Simulation summary

Q: What does rVV10 give for a nanosheet of Cl1 O1 Sc1 (No. 59) (2 ML)?
A: The ionization energy is 8.38 eV.

Task: estimate the mTASK result for the Te_{Sb} defect (site 3 of 7) in indium gallium aluminum antimonide (In2Ga2Al3Sb7) (No. 1) (substitution level 1/14).
Answer: computed widest gap near the Fermi level 1.182 eV and computed gap between filled and empty levels 0.000 eV

Task: estimate the r²SCAN result for the Ge_{Co} defect in intermetallic Mn2CoGa (No. 216) (substitution level 1/8).
Answer: lattice constant a 5.989 Å, mean distance from the doped site to its 8 nearest neighbours 2.703 Å and change in volume per atom 5.014 %

Q: What does PET-MAD-S 1.6 (machine-learned potential) give for the neutral V_{Al} defect in intermetallic MgIrCuAl (No. 216) (vs. pure elements, 32 atoms/cell)?
A: The defect formation energy is 3.07 eV.